Task: estimate the PET-OMat-S (machine-learned potential) result for rhombohedral C1 Hf1 Si1 W1 in R3m, rhombohedral.
Answer: lowest optical phonon at the zone centre (negative if imaginary) 115.7 cm⁻¹

Q: What does DFT (LDA) give for MgO in Fm-3m (-1.6% uniaxial strain along [111])?
A: The lowest optical phonon at the zone centre (negative if imaginary) is 423.0 cm⁻¹, the mean electronic relative permittivity is 3.087, the long-wavelength refractive index (mean over directions) is 1.757 and the birefringence (extraordinary less ordinary index) is -0.009.
In the lab, unstrained MgO (NaCl type, Fm-3m) shows an electronic permittivity of 2.95 (infrared reflectivity oscillator fit). In the lab, unstrained MgO (fcc, Fm-3m) shows a refractive index of 1.736 (at 589 nm).

Q: What does SevenNet-0 (machine-learned potential) give for orthorhombic Nb1 O6 Sb1 Sr2 in Pmm2, orthorhombic?
A: The lowest optical phonon at the zone centre (negative if imaginary) is -93.73 cm⁻¹.

Task: estimate the WC result for trigonal lithium aluminum disulfide in P3m1, trigonal.
Answer: lowest optical phonon at the zone centre (negative if imaginary) 78.49 cm⁻¹

Task: estimate the DFT (PBEsol) result for HfWO5 in Pmma (at 10 GPa).
Answer: lowest optical phonon at the zone centre (negative if imaginary) -134.8 cm⁻¹

Task: estimate the GFN1-xTB (tight binding) result for SnSi7 in Amm2 (+2% biaxial strain in the (001) plane, other dimensions held).
Answer: lowest optical phonon at the zone centre (negative if imaginary) 55.12 cm⁻¹

Q: What does PET-MAD-S 1.6 (machine-learned potential) give for trigonal C1 N1 Zr2 in P3̄m1, trigonal?
A: The lowest optical phonon at the zone centre (negative if imaginary) is 169.5 cm⁻¹.

Q: What does PET-OMAD-S+D3(BJ) (machine-learned potential) give for rhombohedral bismuth sulphide in R3̄m, rhombohedral?
A: The lowest optical phonon at the zone centre (negative if imaginary) is 45.64 cm⁻¹.

Task: estimate the PET-OMAD-S (machine-learned potential) result for trigonal Cd1 Mg1 O3 Zn1 in P3m1, trigonal (+4.5% [0001] uniaxial strain, lateral dimensions fixed).
Answer: lowest optical phonon at the zone centre (negative if imaginary) 64.49 cm⁻¹

Task: estimate the SevenNet-0 (machine-learned potential) result for trigonal As1 In1 Ni1 Zn1 in P3m1, trigonal.
Answer: lowest optical phonon at the zone centre (negative if imaginary) 94.25 cm⁻¹

Task: estimate the DFT (PBEsol) result for MgSiCSe in R3m.
Answer: lowest optical phonon at the zone centre (negative if imaginary) 109.9 cm⁻¹

Q: What does DFT (LDA) give for orthorhombic boron nitride in Fmm2, orthorhombic ([010] axis strained uniaxially by -2%)?
A: The lowest optical phonon at the zone centre (negative if imaginary) is 755.3 cm⁻¹.